Computed values

## Co2NBr (P3m1)
PET-OMat-S (machine-learned potential) results
energy of formation: 0.16 eV per atom

## ordered In0.5Ga0.5S (P-6m2)
PBE+D3(BJ) results
elastic constant C13: 12.14 GPa
elastic constant C33: 38.08 GPa
elastic constant C44: 10.47 GPa